Computed values

revPBE gives GePbCSn (P3m1) a D(E) averaged from about 0.2 eV below to about 0.2 eV above E_F of 0.278 states/eV per atom.